Simulation summary

* wurtzite GaP (space group P63mc): PBE E_form -0.41 eV per atom; vs measured: GaP (sphalerite, F-43m): formation enthalpy = -24.4 kcal/mol (298 K, dissociation pressure)
* Nb4AsN3 (space group C2, #5): r2SCAN E_form -0.82 eV per atom
* barium cadmium oxide (Ba5CdO6) (space group Pmmm, #47): PBE+D3 (remark: doubtful: it includes the strain energy of another functional's geometry) E_form -2.27 eV per atom
* TaWGeSi3 (space group Amm2, #38): PBE (remark: doubtful: it includes the strain energy of another functional's geometry) E_form -0.26 eV per atom
* Hf4CN3 (space group Pm-3m, #221): r2SCAN (remark: doubtful: it includes the strain energy of another functional's geometry) E_form -1.83 eV per atom
* AlInP2 (space group Cm): PET-OMAD-S (machine-learned potential) E_form -0.38 eV per atom
* Li4PH (space group I4_1/a, #88): vdW-DF2 E_form -0.70 eV per atom
* Ta-Nb-Ru compound Ta2NbRu9 (space group Cmmm, #65): WC (remark: doubtful: it includes the strain energy of another functional's geometry) E_form -0.16 eV per atom
* C40 niobium disilicide (space group P6_222, #180): PBEsol E_form -0.66 eV per atom; vs measured: formation enthalpy = -138 kJ/mol (298 K)
* Mg2Cd2SnSiO8 (space group Imm2): SevenNet-0 (machine-learned potential) E_form -1.96 eV per atom
* lead zirconium sulfide (PbZrS3) (space group Pnma, #62): PET-OMAD-S+D3(BJ) (machine-learned potential) E_form -1.28 eV per atom
* Hf2CSi (space group Pmn2_1, #31): PBEsol E_form -0.53 eV per atom
* Mg-Li-Au compound Mg3Li2Au (space group P-3m1, #164): PBE (remark: doubtful: it includes the strain energy of another functional's geometry) E_form -0.32 eV per atom
* potassium sodium niobium sulfide (KNa2Nb3S9) (space group P3m1, #156): PET-OMat-S+D3(BJ) (machine-learned potential) E_form -0.95 eV per atom
* Ga2NAs (space group Pmc2_1, #26): PBEsol E_form -0.25 eV per atom
* Ta5Nb2C7 (space group C2/m): PBE (remark: doubtful: it includes the strain energy of another functional's geometry) E_form -0.68 eV per atom